Simulation summary

Crystal & Space group & System & experimental value & Functional & Remark & Result \\
\hline
AlAuSe$_2$ & - & freestanding sheet, biaxial strain ε$_∥$ = +1.5% & - & rSCAN & doubtful & ionization potential (IP) 5.63 eV \\
zinc-blende AlP & F-43m, no. 216 & (111) plane strained biaxially by +1% & - & vdW-DF2 & - & E$_{strained}$ − E$_{unstrained}$ 2.325 meV atom⁻¹; ⟨σ$_∥$⟩ (tension positive) 1.669 GPa \\
Al$_3$AsGa$_3$P$_5$ & P1, no. 1 & - & - & PBE+D3(BJ) & - & computed energy gap 1.54 eV \\
CdCl$_3$Tl & Pm-3m, no. 221 & - & - & GGA-PBE & - & lowest optical phonon frequency at Γ (imaginary shown as negative) -36.98 cm⁻¹ \\
ScVZn2 & P4/mmm & no spin & - & GGA-PBEsol & - & a-axis lattice constant 3.099 Å; unit-cell edge length c 6.398 Å; ρ 6.124 g/cm3; nearest-neighbor distance averaged over all atoms 2.669 Å \\
H$_6$HfPb & R-3m, no. 166 & - & - & r²SCAN & - & DOS near E$_F$ (about ±0.2 eV) 0.133 states/eV per atom \\
ClRb & Fm-3m, no. 225 & in the KCl lattice & unstrained ClRb (NaCl structure, Fm-3m): static permittivity = 4.94 (302 K, at 1 MHz) & GGA-PBEsol & - & ε$_s$ 4.4 \\
FePd & Pm-3m, no. 221 & - & - & GGA-PBEsol & not the ground state & formation enthalpy 0.12 eV atom⁻¹ \\
MgO$_8$Sn$_7$ & R3m, no. 160 & - & - & rev-vdW-DF2 & - & effective mass of electrons 0.84 m_e \\
NbVZn$_6$ & P4/mmm, no. 123 & (001)-plane biaxial strain: +3%, cell clamped out of plane & - & LDA & - & computed energy gap 0.00 eV \\
Cr$_2$F$_{10}$Sr & C2, no. 5 & - & - & PBE+U & - & volume per atom 17.1 Å3/atom \\
ordered Sn$_{0.5}$Ge$_{0.5}$S & - & freestanding sheet, uniaxial strain ε$_{yy}$ = +1.5%, y in-plane and ⊥ shortest lattice vector & - & rev-vdW-DF2 & - & E$_{vac}$ − E$_{CBM}$ 4.06 eV \\